Formula & Space group & Method & Result \\
\hline
Li$_5$Zn$_2$Ni$_3$In$_5$O$_{15}$ & Cmcm & harmonic phonons (r2SCAN, with PBEsol+U's Born charges) & zero-point energy by r2SCAN 57.2 meV per atom; top of the phonon spectrum by r2SCAN 678 cm⁻¹; lowest phonon among the waves that double the cell (negative if imaginary) by r2SCAN 17 cm⁻¹; ratio of the lowest phonon gap's upper edge to its lower (1 if there is no gap) by r2SCAN 1; harmonic heat capacity per volume at 298 K by r2SCAN 3.26 MJ/(m³·K) \\
CaNi$_2$O$_4$ & Pbcm & harmonic phonons (r2SCAN, with PBEsol+U's Born charges) & zero-point energy by r2SCAN 69.1 meV per atom; top of the phonon spectrum by r2SCAN 663 cm⁻¹; lowest phonon among the waves that double the cell (negative if imaginary) by r2SCAN 65 cm⁻¹; ratio of the lowest phonon gap's upper edge to its lower (1 if there is no gap) by r2SCAN 1; harmonic heat capacity per volume at 298 K by r2SCAN 3.13 MJ/(m³·K) \\
LiTl2CrF6 & P-3m1 & harmonic phonons (r2SCAN, with PBEsol+U's Born charges) & zero-point energy by r2SCAN 42.2 meV per atom; top of the phonon spectrum by r2SCAN 562 cm⁻¹; lowest phonon among the waves that double the cell (negative if imaginary) by r2SCAN 18 cm⁻¹; ratio of the lowest phonon gap's upper edge to its lower (1 if there is no gap) by r2SCAN 1.18; root-mean-square displacement of Li along one axis at 0 K by r2SCAN 0.1027 Å; mean frequency of Li's vibrations by r2SCAN 266 cm⁻¹ \\